Computed values

According to GFN1-xTB (tight binding), monoclinic W2Mo2Se7Te (No. 6) has a calculated energy band gap of 0.88 eV.

At the PET-OMat-S (machine-learned potential) level, rhombohedral PbZnTe2 (No. 166) shows a lowest optical phonon frequency at Γ (imaginary shown as negative) of -34.08 cm⁻¹.

According to SCAN, tetragonal WAl2 (No. 141) (under 4 GPa pressure) has a mean density of states in a window of roughly ±0.4 eV centred on EF of 0.668 states/eV per atom.

According to PBE, trigonal Mg2ZnO3 (No. 164) (-3.6% strain applied along the [0001] axis) has a lowest optical phonon frequency at Γ (imaginary shown as negative) of 143.8 cm⁻¹, a mean high-frequency relative permittivity of 3.713, a n∞ (orientational average) of 1.927 and a ne − no of -0.039.

At the PBE+D3(BJ) level, rhombohedral Sb2Te3 (No. 166) (-4.5% biaxial strain parallel to (0001), zero out-of-plane strain) shows a lowest optical phonon frequency at Γ (imaginary shown as negative) of 59.48 cm⁻¹.

According to MS2, rhombohedral ordered Ta0.5Nb0.5C (No. 166) (biaxial ε∥ = +3.6%, (0001) plane) has a calculated energy band gap of 0.00 eV.

According to PET-OMat-S (machine-learned potential), rhombohedral HfNiSi4 (No. 166) has a C44 of 75.96 GPa.

According to LDA, trigonal Zn2PCl (No. 156) has an enthalpy of formation of -0.48 eV atom⁻¹.

At the PBE level, tetragonal LiBiO2 (No. 99) shows a hole conductivity effective mass (directional harmonic mean) of 0.833 m0.

At the PBEsol level, monoclinic Mg2GaAl3O8 (No. 8) shows a cell volume per atom of 10.1 Å³ per atom.

At the r2SCAN level, monoclinic GeSi2C2Sn (No. 8) (+1% strain applied along the [010] axis) shows a cell volume per atom of 15.3 Å³ per atom.

At the PBE level, rhombohedral Pt3NiSe4 (No. 160) (in the Pt3NiTe4 lattice) shows a mean density of states in a window of roughly ±0.2 eV centred on EF of 0.636 states/eV per atom.